NaAgBi2W4O16 [Cm] was studied in PBEsol, where its volume equals 13.2 Å³/atom.
Within PBEsol, Co2PdNi5 [R3m] is found to have an average DOS within approximately ±0.2 eV of the Fermi level of 1.384 states/eV per atom, an electron spin polarization in an energy window around EF of -74.82 %, a Voigt–Reuss–Hill shear modulus of 106.1 GPa, a Hill Young's modulus EH of 275.2 GPa, an elastic stiffness coefficient c11 of 399.5 GPa and an elastic stiffness coefficient c12 of 156.3 GPa.
The (110) surface of K5HBr4 [I4/mmm] (13.0 Å film) was studied in r2SCAN, where its ionization potential (IP) equals 4.59 eV.
Within PBEsol, Al2BAs3(100) [Imm2] (11.2 Å thin film) is found to have an electron affinity of 4.43 eV.